Calculated properties

Task: estimate the r2SCAN+rVV10 result for the reaction Sn(OCH3)2* + 2 F* → Sn vacancy + SnF2(OCH3)2(g) at a top Sn atom (originally bonded to 5 O and 1 F) on fluorinated (110) surface of rutile SnO2 bearing 9.3 F atoms per nm² (lateral cell area of 1.29 nm²) (remark: not checked against measurements; a state may be metastable; sensitive to the slab's thickness).
Answer: energy required for desorption of the etch product 4.55 eV

Q: What does r2SCAN ΔSCF give for N on P's site next to Te on P's site in zinc-blende GaP in F-43m (charge +1, atom: Te with 4 Ga at 2.63 to 2.67 Å, part of the defect) (remark: such values missed their lab check, which had only other elements; one k-point can split like atoms by about 0.3 eV)?
A: The Te 3d XPS chemical shift vs. Te on the P site (q = +1) is -0.03 eV, the Te 3d initial-state CLS vs. Te_P (q = +1) is -0.03 eV and the final-state relaxation contribution to the Te 3d BE shift (reference: Te on the P sublattice at charge +1) is 0.00 eV.

Q: What does RPBE give for Al diffusing along the (20-21)[1-210] STGB of hcp Ru (remark: the same calculation in r2SCAN missed its lab check)?
A: The ΔE_sub of Al relative to the most stable Al state there is 0.00 eV and the relative stability of the Al_Ru–V_Ru pair (energy above the most stable Al state there) is 1.71 eV.

Task: estimate the HSE06 result for yttrium and germanium co-doped monoclinic HfO2 (P21/c) on 12.5% and 6.25% of cation sites respectively, with 3.12% of O sites vacant for charge compensation (fully relaxed Hf26Y4Ge2O62 supercell, one special quasi-random structure) (remark: not checked against measurements).
Answer: ε_∞ (mean) 4.12